{"compound": "Mn2FeGe", "space_group": "F-43m", "system": "(110) surface, 4.0 Å film", "method": "DFT (PBEsol)", "net magnetization [μB per atom]": 2.1}
{"compound": "In₄PAsSb₂", "space_group": "Amm2", "system": "substitutional S on the As site (S_As), sublattice concentration 1/4", "method": "DFT-LDA", "substitution energy E_sub [eV]": -0.3}
{"compound": "Sn₃Ge₃Se₂Te₄", "space_group": "P1", "system": "neutral Te-site vacancy (V_Te) (site 3 of 4), 24-atom supercell, referenced to the pure elements", "method": "r²SCAN+rVV10", "formation energy [eV]": 2.3}
{"compound": "YScIn2N4", "space_group": "P4mm", "system": "(110) surface, 7.0 Å film", "method": "DFT (PBEsol)", "electron affinity χ [eV]": 3.3}
{"compound": "BaNiAuP", "space_group": "P4/nmm", "method": "PET-OMat-S (machine-learned potential)", "formation enthalpy [eV/atom]": -0.7}
{"compound": "Mo10Si5P", "space_group": "I422", "method": "r²SCAN+SOC", "density of states within about 0.4 eV of the Fermi energy [states/eV per atom]": 0.665}
{"compound": "AlGa₅As₅Sb", "space_group": "Cm", "system": "substitutional P on the Sb site (P_Sb), sublattice concentration 1/4", "method": "DD-r²SCANH", "computed widest band gap in the vicinity of the Fermi level [eV]": 1.493, "computed energy gap between occupied and unoccupied states [eV]": 1.493}
{"compound": "BaSc2O4", "space_group": "I41/amd", "method": "HSE06 hybrid DFT", "lattice parameter a [angstrom]": 6.662, "unit cell dimension c [angstrom]": 9.435}